Simulation summary

- hexagonal close-packed La: PBEsol density of states within about 0.2 eV of the Fermi level 1.831 states/eV per atom, mean Fermi velocity 3.395 10⁵ m/s
- B2 HfRu (Pm-3m): PBEsol phonon-limited resistivity at 300 K 5.5 μΩ cm